First-principles data

monoclinic Ga3PtCa2 (#8) | r²SCAN | electrons per atom (filled shells, Pt 5d): 9.2 | band centre from the Fermi level (filled shells, Pt 5d): -3.31 eV | electrons per atom (filled shells, Ga 4s): 1.3 | band centre from the Fermi level (filled shells, Ga 4s): -6.41 eV | electrons per atom (filled shells, Ga 4p): 2.5 | band centre from the Fermi level (filled shells, Ga 4p): -2.72 eV
ZrNi4Zn (F-43m) | r²SCAN | electrons per atom (filled shells, Zr 4d): 3.4 | band centre from the Fermi level (filled shells, Zr 4d): -2.99 eV | electrons per atom (filled shells, Ni 3d): 8.9 | band centre from the Fermi level (filled shells, Ni 3d): -2.18 eV | electrons per atom (filled shells, Zn 3d): 9.9 | band centre from the Fermi level (filled shells, Zn 3d): -7.57 eV
LaFeBN (P4/nmm) | r²SCAN | electrons per atom (filled shells, B 2p): 2.2 | band centre from the Fermi level (filled shells, B 2p): -3.82 eV | electrons per atom (filled shells, N 2p): 3.9 | band centre from the Fermi level (filled shells, N 2p): -3.99 eV
rhombohedral NiFe3Sb12 (#148) | r²SCAN | electrons per atom (filled shells, Fe 3d): 7.0 | band centre from the Fermi level (filled shells, Fe 3d): -1.58 eV | electrons per atom (filled shells, Ni 3d): 8.9 | band centre from the Fermi level (filled shells, Ni 3d): -2.33 eV | electrons per atom (filled shells, Sb 5s): 1.7 | band centre from the Fermi level (filled shells, Sb 5s): -9.15 eV
orthorhombic Rh2MgY3 (#72) | r²SCAN | electrons per atom (filled shells, Y 4d): 2.0 | band centre from the Fermi level (filled shells, Y 4d): -2.06 eV | electrons per atom (filled shells, Rh 4d): 8.6 | band centre from the Fermi level (filled shells, Rh 4d): -2.58 eV
Ca2MgZn16 (R3m) | r²SCAN | electrons per atom (filled shells, Zn 3d): 10 | band centre from the Fermi level (filled shells, Zn 3d): -7.73 eV
Y3BC3 (P4/mmm) | r²SCAN | electrons per atom (filled shells, Y 4d): 1.8 | electrons per atom (filled shells, B 2p): 2.3 | electrons per atom (filled shells, C 2p): 3.4 | band centre from the Fermi level (filled shells, C 2p): -2.46 eV
VMn2Pd5 (Pbam) | r²SCAN | electrons per atom (filled shells, V 3d): 3.7 | band centre from the Fermi level (filled shells, V 3d): -1.72 eV | electrons per atom (filled shells, Mn 3d): 5.5 | band centre from the Fermi level (filled shells, Mn 3d): -3.04 eV | electrons per atom (filled shells, Pd 4d): 9.4 | band centre from the Fermi level (filled shells, Pd 4d): -3.12 eV